Q: What does HSE06 ΔSCF on r²SCAN+rVV10 geometries give for a surface Zr atom (bonded to 7 O, and to O of the adsorbate; 1.5 Å below the adsorbate-free surface's top heavy atom) beside intact adsorbed O3 on clean monoclinic ZrO₂(-111) surface (adsorbed at a surface density of 0.75 × 10¹⁴ per cm²) (remark: its lab check passed, but had no case like this; less sure for a transition metal in a compound)?
A: The Zr 3d5/2 binding energy shift relative to the substrate peak is 0.04 eV.